Calculated properties

## H transfer from adsorbed CH3C to the Mo/Si-terminated tetragonal MoSi2(110) surface to give CH2C* and H*
harmonic transition-state theory on RPBE//rev-vdW-DF2 results
log10 of the forward rate constant in s⁻¹ (200 °C): 4.5
log10 of the forward rate constant in s⁻¹ (300 °C): 5.8
log10 of the forward rate constant in s⁻¹ (400 °C): 6.7
log10 of the backward rate constant in s⁻¹ (300 °C, per site at unit coverages): 9.9

## splitting of the adsorbed acetylacetonate complex MoO(acac) into surface-bound Mo(acac) and O species on Mo(111), acac: acetylacetonate
harmonic transition-state theory on r2SCAN+rVV10//rev-vdW-DF2 results
remark: the same calculation in rev-vdW-DF2 missed its lab check on barriers
log10 of the forward rate constant in s⁻¹ (200 °C): 2.8
log10 of the forward rate constant in s⁻¹ (300 °C): 4.6
log10 of the forward rate constant in s⁻¹ (400 °C): 5.9
log10 of the backward rate constant in s⁻¹ (300 °C, per site at unit coverages): 6.8

## CH3N(a) → CH3(a) + N(a) on the Si-terminated (112) face of the tetragonal polymorph of WSi2
harmonic transition-state theory on optB88-vdW//rev-vdW-DF2 results
remark: the same calculation in rev-vdW-DF2 missed its lab check on barriers
log10 of the forward rate constant in s⁻¹ (200 °C): -5.8
log10 of the forward rate constant in s⁻¹ (300 °C): -2.3
log10 of the forward rate constant in s⁻¹ (400 °C): 0.2
log10 of the backward rate constant in s⁻¹ (300 °C, per site at unit coverages): -10.9

## elementary step CHOH* + * → CH* + OH* on Si-terminated TiSi2(111) in the C54 phase
harmonic transition-state theory on rev-vdW-DF2 results
remark: this method missed its lab check on barriers
log10 of the forward rate constant in s⁻¹ (200 °C): 9.5
log10 of the forward rate constant in s⁻¹ (300 °C): 10.1
log10 of the forward rate constant in s⁻¹ (400 °C): 10.5
log10 of the backward rate constant in s⁻¹ (300 °C, per site at unit coverages): -4.4

## CO2* → CO* + O* on Ir(111) precovered with 5.8 O/nm², 1.03 nm² cell
harmonic transition-state theory on RPBE//rev-vdW-DF2 results
remark: the barrier may be too high, as the path starts above the reactants' lowest state; the reactant is unbound in this method, so this means little
log10 of the forward rate constant in s⁻¹ (200 °C): -3.1
log10 of the forward rate constant in s⁻¹ (300 °C): -0.7
log10 of the forward rate constant in s⁻¹ (400 °C): 1.0

## the reaction CF3C(O)2CHC(O)O* → CF3C(O)O* + CHC(O)O* on Cu(111)
harmonic transition-state theory on rev-vdW-DF2 results
remark: this method missed its lab check on barriers
log10 of the forward rate constant in s⁻¹ (200 °C): 7.1
log10 of the forward rate constant in s⁻¹ (300 °C): 8.3
log10 of the forward rate constant in s⁻¹ (400 °C): 9.1
log10 of the backward rate constant in s⁻¹ (300 °C, per site at unit coverages): 2.8

## breakdown of RuO(OH) already adsorbed on ruthenium (0001) into RuO* and OH*
harmonic transition-state theory on rev-vdW-DF2 results
remark: this method missed its lab check on barriers
log10 of the forward rate constant in s⁻¹ (200 °C): 5.4
log10 of the forward rate constant in s⁻¹ (300 °C): 6.7
log10 of the forward rate constant in s⁻¹ (400 °C): 7.6
log10 of the backward rate constant in s⁻¹ (300 °C, per site at unit coverages): 8.3

## the reaction Ta(NH3)Cl5* → Ta(HCl)(NH2)Cl4* on N-terminated ε-TaN(10-11)
harmonic transition-state theory on optB88-vdW//rev-vdW-DF2 results
remark: the same calculation in rev-vdW-DF2 missed its lab check on barriers; only an estimate, as no saddle converged
log10 of the forward rate constant in s⁻¹ (200 °C): -15.1
log10 of the forward rate constant in s⁻¹ (300 °C): -9.7
log10 of the forward rate constant in s⁻¹ (400 °C): -5.9
log10 of the backward rate constant in s⁻¹ (300 °C): 13.1

## surface reaction Ti(NH3)Cl3(ads) → Ti(HCl)(NH2)Cl2(ads) on TiN(100) with N/Ti termination
harmonic transition-state theory on rev-vdW-DF2 results
remark: this method missed its lab check on barriers; further bonds break past the saddle
log10 of the forward rate constant in s⁻¹ (200 °C): -4.2
log10 of the forward rate constant in s⁻¹ (300 °C): -1.1
log10 of the forward rate constant in s⁻¹ (400 °C): 1.1
log10 of the backward rate constant in s⁻¹ (300 °C): 9.2

## reaction IrCp(CO)2* + H* → Ir(CO)2* + CpH* on Al/Ir-terminated IrAl(110)
harmonic transition-state theory on rev-vdW-DF2 results
remark: this method missed its lab check on barriers; a much lower path may exist; DFT didn't follow the whole path
log10 of the forward rate constant in s⁻¹ (200 °C, per site at unit coverages): -6.2
log10 of the forward rate constant in s⁻¹ (300 °C, per site at unit coverages): -2.8
log10 of the forward rate constant in s⁻¹ (400 °C, per site at unit coverages): -0.4
log10 of the backward rate constant in s⁻¹ (300 °C, per site at unit coverages): -4.2

## loss of one H atom from adsorbed CH3CCH3 to the surface, forming CH3CCH2* and H*, on Si-terminated NiSi2(111)
harmonic transition-state theory on rev-vdW-DF2 results
remark: this method missed its lab check on barriers
log10 of the forward rate constant in s⁻¹ (200 °C): 10.3
log10 of the forward rate constant in s⁻¹ (300 °C): 10.9
log10 of the forward rate constant in s⁻¹ (400 °C): 11.3
log10 of the backward rate constant in s⁻¹ (300 °C, per site at unit coverages): 7.1

## Co–CH2CHCH2 bond cleavage in adsorbed Co(CH2CHCH2), giving Co* + CH2CHCH2*, on Co(0001)
harmonic transition-state theory on r2SCAN+rVV10//rev-vdW-DF2 results
remark: the same calculation in rev-vdW-DF2 missed its lab check on barriers; no saddle, as the path falls straight to the products
log10 of the forward rate constant in s⁻¹ (200 °C): 9.0
log10 of the forward rate constant in s⁻¹ (300 °C): 9.5
log10 of the forward rate constant in s⁻¹ (400 °C): 9.9
log10 of the backward rate constant in s⁻¹ (300 °C, per site at unit coverages): 6.1

## surface reaction N(CH3)3* → CH3N(CH2)CH3* + H* on the Al-terminated γ-TiAl(110) surface
harmonic transition-state theory on RPBE//rev-vdW-DF2 results
log10 of the forward rate constant in s⁻¹ (200 °C): -4.8
log10 of the forward rate constant in s⁻¹ (300 °C): -1.7
log10 of the forward rate constant in s⁻¹ (400 °C): 0.4
log10 of the backward rate constant in s⁻¹ (300 °C, per site at unit coverages): -0.1
log10 of the reaction probability per collision from the gas (300 °C): -16.4

## CH3OH(a) → CH3(a) + OH(a), Al3Sc(111), Al/Sc termination
harmonic transition-state theory on RPBE//rev-vdW-DF2 results
log10 of the forward rate constant in s⁻¹ (200 °C): 1.4
log10 of the forward rate constant in s⁻¹ (300 °C): 3.5
log10 of the forward rate constant in s⁻¹ (400 °C): 4.9
log10 of the backward rate constant in s⁻¹ (300 °C, per site at unit coverages): -6.7
log10 of the reaction probability per collision from the gas (300 °C): -9.0

## NiSi(111), Ni/Si-terminated: cyclo[C(CCH3)CCHCHCH]* → cyclo[C(CCH2)CCHCHCH]* + H*
harmonic transition-state theory on rev-vdW-DF2 results
remark: this method missed its lab check on barriers
log10 of the forward rate constant in s⁻¹ (200 °C): 3.5
log10 of the forward rate constant in s⁻¹ (300 °C): 5.0
log10 of the forward rate constant in s⁻¹ (400 °C): 6.0
log10 of the backward rate constant in s⁻¹ (300 °C, per site at unit coverages): 3.3

## elementary step NiHCl* + H* → NiCl* + H2* on Al/Ni-terminated NiAl(110)
harmonic transition-state theory on RPBE//rev-vdW-DF2 results
log10 of the forward rate constant in s⁻¹ (200 °C, per site at unit coverages): 3.7
log10 of the forward rate constant in s⁻¹ (300 °C, per site at unit coverages): 5.3
log10 of the forward rate constant in s⁻¹ (400 °C, per site at unit coverages): 6.5
log10 of the backward rate constant in s⁻¹ (300 °C, per site at unit coverages): 6.2

## reaction Mo(NH2)Cp2* → MoCp2(NH)* + H* on Mo/N-terminated β-Mo2N(001)
harmonic transition-state theory on r2SCAN+rVV10//rev-vdW-DF2 results
remark: the same calculation in rev-vdW-DF2 missed its lab check on barriers
log10 of the forward rate constant in s⁻¹ (200 °C): 2.0
log10 of the forward rate constant in s⁻¹ (300 °C): 3.9
log10 of the forward rate constant in s⁻¹ (400 °C): 5.3

## the reaction Hf(N(CH3)2)3N* → Hf(N(CH3)2)3* + N* on Hf/N-terminated HfN(100)
harmonic transition-state theory on r2SCAN+rVV10//rev-vdW-DF2 results
remark: the same calculation in rev-vdW-DF2 missed its lab check on barriers; the program warned about an electronic state
log10 of the forward rate constant in s⁻¹ (200 °C): -19.7
log10 of the forward rate constant in s⁻¹ (300 °C): -14.1
log10 of the forward rate constant in s⁻¹ (400 °C): -10.2
log10 of the backward rate constant in s⁻¹ (300 °C, per site at unit coverages): 8.7

## *CH2C → *CHC + *H on the Co/Si-terminated CoSi(100) facet
harmonic transition-state theory on optB88-vdW//rev-vdW-DF2 results
remark: the same calculation in rev-vdW-DF2 missed its lab check on barriers
log10 of the forward rate constant in s⁻¹ (200 °C): 4.5
log10 of the forward rate constant in s⁻¹ (300 °C): 6.0
log10 of the forward rate constant in s⁻¹ (400 °C): 7.1
log10 of the backward rate constant in s⁻¹ (300 °C, per site at unit coverages): 9.8

## elementary step Al(C2H5)3Cl* + RuCl3* → Al(C2H5)2Cl* + Ru(C2H5)Cl3* on Al-terminated RuAl(100)
harmonic transition-state theory on rev-vdW-DF2 results
remark: this method missed its lab check on barriers; a pose with a barely broken bond is lower; a bond is so stretched that an adsorbate may be little more than its pieces; close to its periodic image, so may depend on the cell's size; the barrier may be far too high, as the path may not begin at the reactant's lowest pose; only an estimate, as no saddle converged
log10 of the forward rate constant in s⁻¹ (200 °C, per site at unit coverages): 0.3
log10 of the forward rate constant in s⁻¹ (300 °C, per site at unit coverages): 2.0
log10 of the forward rate constant in s⁻¹ (400 °C, per site at unit coverages): 3.2

## reaction CH* → C* + H* on Si-terminated IrSi(011) (axes b < a < c)
harmonic transition-state theory on r2SCAN+rVV10//rev-vdW-DF2 results
remark: the same calculation in rev-vdW-DF2 missed its lab check on barriers; the surface itself rearranges
log10 of the forward rate constant in s⁻¹ (200 °C): -0.8
log10 of the forward rate constant in s⁻¹ (300 °C): 1.7
log10 of the forward rate constant in s⁻¹ (400 °C): 3.4
log10 of the backward rate constant in s⁻¹ (300 °C, per site at unit coverages): 5.0

## decomposition of surface-bound RuCl2(CO)3 to RuCl(CO)3* and Cl* on Ru/Si-terminated CsCl-type RuSi (110)
harmonic transition-state theory on r2SCAN+rVV10//rev-vdW-DF2 results
remark: the same calculation in rev-vdW-DF2 missed its lab check on barriers
log10 of the forward rate constant in s⁻¹ (200 °C): 10.2
log10 of the forward rate constant in s⁻¹ (300 °C): 10.7
log10 of the forward rate constant in s⁻¹ (400 °C): 11.0
log10 of the backward rate constant in s⁻¹ (300 °C, per site at unit coverages): 8.9
log10 of the reaction probability per collision from the gas (300 °C): 0.0

## conversion of Rh(CH2CHCH2)(CO)2* + H* to Rh(CO)2* + CH3CHCH2* on the Si-terminated (011) slab of RhSi in the MnP structure (unit cell with b < a < c)
harmonic transition-state theory on optB88-vdW//rev-vdW-DF2 results
remark: the same calculation in rev-vdW-DF2 missed its lab check on barriers; only an estimate, as no saddle converged
log10 of the forward rate constant in s⁻¹ (200 °C, per site at unit coverages): 10.1
log10 of the forward rate constant in s⁻¹ (300 °C, per site at unit coverages): 10.7
log10 of the forward rate constant in s⁻¹ (400 °C, per site at unit coverages): 11.1
log10 of the backward rate constant in s⁻¹ (300 °C, per site at unit coverages): 5.1

## breakdown of Rh(CH3)(CO)2 already adsorbed on rhodium (211) into Rh(CO)2* and CH3*
harmonic transition-state theory on r2SCAN+rVV10//rev-vdW-DF2 results
remark: the same calculation in rev-vdW-DF2 missed its lab check on barriers; the slab's lower magnetic state isn't used
log10 of the forward rate constant in s⁻¹ (200 °C): 12.6
log10 of the forward rate constant in s⁻¹ (300 °C): 12.7
log10 of the forward rate constant in s⁻¹ (400 °C): 12.7
log10 of the backward rate constant in s⁻¹ (300 °C, per site at unit coverages): 10.0

## the reaction CH3CCH* → CH3C* + CH* on Al/Rh-terminated RhAl(110)
harmonic transition-state theory on optB88-vdW//rev-vdW-DF2 results
remark: the same calculation in rev-vdW-DF2 missed its lab check on barriers
log10 of the forward rate constant in s⁻¹ (200 °C): -7.0
log10 of the forward rate constant in s⁻¹ (300 °C): -3.5
log10 of the forward rate constant in s⁻¹ (400 °C): -1.1
log10 of the backward rate constant in s⁻¹ (300 °C, per site at unit coverages): 7.2
log10 of the reaction probability per collision from the gas (300 °C): -2.1

## CH3C(CH3)N* → CH3C(CH2)N* + H* on W(110)
harmonic transition-state theory on rev-vdW-DF2 results
remark: this method missed its lab check on barriers
log10 of the forward rate constant in s⁻¹ (200 °C): 8.0
log10 of the forward rate constant in s⁻¹ (300 °C): 8.9
log10 of the forward rate constant in s⁻¹ (400 °C): 9.5
log10 of the backward rate constant in s⁻¹ (300 °C, per site at unit coverages): 2.2

## loss of one H atom from adsorbed AlHI2 to the surface, forming AlI2* and H*, on Al-terminated Al3Ta(110)
harmonic transition-state theory on rev-vdW-DF2 results
remark: this method missed its lab check on barriers
log10 of the forward rate constant in s⁻¹ (200 °C): 6.5
log10 of the forward rate constant in s⁻¹ (300 °C): 7.8
log10 of the forward rate constant in s⁻¹ (400 °C): 8.7
log10 of the reaction probability per collision from the gas (300 °C): 0.0

## reaction Ni(CH3N(CH3)CH2C(CH3)O)(dmap)* → Ni(dmap)* + CH3N(CH3)CH2C(CH3)O* on Ni(111), dmap: 1-dimethylamino-2-propoxide
harmonic transition-state theory on RPBE//rev-vdW-DF2 results
remark: no saddle was found on the path
log10 of the forward rate constant in s⁻¹ (200 °C): 11.6
log10 of the forward rate constant in s⁻¹ (300 °C): 12.1
log10 of the forward rate constant in s⁻¹ (400 °C): 12.4
log10 of the backward rate constant in s⁻¹ (300 °C, per site at unit coverages): 6.6

## loss of one Cl atom from adsorbed SiH3Cl to the surface, forming SiH3* and Cl*, on Si-terminated CoSi2(111)
harmonic transition-state theory on r2SCAN+rVV10//rev-vdW-DF2 results
remark: the same calculation in rev-vdW-DF2 missed its lab check on barriers
log10 of the forward rate constant in s⁻¹ (200 °C): 3.6
log10 of the forward rate constant in s⁻¹ (300 °C): 5.1
log10 of the forward rate constant in s⁻¹ (400 °C): 6.1
log10 of the backward rate constant in s⁻¹ (300 °C, per site at unit coverages): -2.9
log10 of the reaction probability per collision from the gas (300 °C): -7.6